Calculated properties

| Compound | System | Functional | Remark | Atom-projected weight of N at the conduction band edge EC [%] | CBM spin splitting (minority − majority) [eV] |
|---|---|---|---|---|---|
| N-substituted SiGe (F-43m, 0.926% N occupancy on the Si site, 2.2×10²⁰ cm⁻³) | ordered alloy, periodic array of neutral dopants, at the undoped r2SCAN lattice, no spin-orbit coupling | DFT (r2SCAN) | not checked against measurements | 1.2 | 0.006 |
| N-doped 3C-SiC (F-43m, 7.6×10²⁰ cm⁻³, 1.56% of Si sites substituted) | periodic array of neutral dopants, at the undoped r2SCAN lattice, site symmetry 3m, no spin-orbit coupling | LAK on r2SCAN geometries | not checked against measurements | 1.7 | -0.026 |
| Si3Ge in the P-4m2 structure with 12.5% N occupancy of the Ge sublattice (1.5×10²¹ cm⁻³) | ordered alloy, periodic array of neutral dopants, at the undoped r2SCAN lattice, site symmetry m, no spin-orbit coupling | LAK on r2SCAN geometries | not checked against measurements; another form is close in energy, and other methods may prefer it | 6.3 | -0.388 |
| N-doped 3C-SiC (F-43m, 4.5×10²⁰ cm⁻³, 0.926% of Si sites substituted) | periodic array of neutral dopants, at the undoped r2SCAN lattice, site symmetry 3m, no spin-orbit coupling | DFT (r2SCAN) | not checked against measurements | 1.1 | -0.023 |